| Formula | Symmetry | System | Theory | Remark | Electron affinity [eV] |
|---|---|---|---|---|---|
| Ba8In8O19 (110) surface | Cm | terminated by Ba over O and InO, from the bulk band edges | r2SCAN meta-GGA | - | 1.76 |
| CoMnV4O12 | P1 | (01-1) surface, ending in 2 O over CoV2, from the bulk band edges | r2SCAN+U | - | 5.80 |
| K2Cu3(SeO3)4 | P-1 | (001) surface, ending in Se over 2 O, from the bulk band edges | HSE06 hybrid DFT | - | 3.92 |
| ThRhSb (100) surface | F-43m | terminated by half a plane of Rh over ThSb, from the bulk band edges | r2SCAN+rVV10 | - | 3.13 |
| Sr3Ga2P4 | C2/c | (001) surface, ending in half a plane of Sr over GaP, from the bulk band edges | r2SCAN meta-GGA | - | 2.12 |
| ordered Sn0.25Ge0.75Te (100) surface | Pmn21 | terminated by SnGeTe2 over Ge2Te2, from the bulk band edges | HSE06 hybrid DFT | - | 3.52 |
| K3DyAs2S8 | C2/c | (110) surface, ending in K over As, from the bulk band edges | r2SCAN+rVV10 | 4f levels left out | 3.74 |
| BaCoP2O7 | P-1 | (100) surface, ending in O over O and BaCoO, from the bulk band edges | HSE06 hybrid DFT | - | 2.32 |